GGA-PBEsol predicts that the band of the bend of SiH bonded to three Si (the higher in wavenumber of 2 such; one mode per cell) at the reacting site before the step SiH3CH3(g) → SiH2CH3* + H* (at two bonded surface atoms (bare Si and bare Si)) on H-terminated Si(110) (apart from the reaction site) (A_cell = 1.3 nm²) has a harmonic frequency of 610 cm-1.